Calculated properties

Compound	Case	Theory	Remark	Result
surface-hydroxylated m-HfO2(-111) (2.3 OH_t and 2.3 OH_br per nm²)	surface Hf atom (bonded to 6 O, and to O of the adsorbate; 1.6 Å below the adsorbate-free surface's top heavy atom; one of 3 alike) beside intact adsorbed W(CO)6, θ = 0.76 nm⁻²	r2SCAN on r2SCAN+rVV10 geometries	a bond of the surface opens	ground-state q_Bader(Hf) 2.66 e; Bader charge on Hf in the core-hole state, including the charge of the hole 2.78 e; peak-to-peak variation of the initial-state hafnium 4f7/2 shift among like atoms 0.14 eV
α-cristobalite SiO2(101) with 4.9 single silanols per nm²	Hf atom (in C7H13HfN2; bonded to 2 N and 5 C, and to O of the surface) of the adsorbed product of the step O-Hf(C5H5)(NMe2)2* + NH3 → O-Hf(C5H5)(NH2)(NMe2)* + HNMe2 (earlier: HfCp(NMe2)3 binds at O-H and loses NMe2 as HNMe2), coverage 0.61 per nm²	r2SCAN on r2SCAN+rVV10 geometries	the product may have lower forms	ground-state q_Bader(Hf) 2.37 e; Bader charge on Hf in the core-hole state, including the charge of the hole 2.38 e; Bader electrons gained by the adsorbate upon core-hole creation (overestimates the charge transfer) 0.22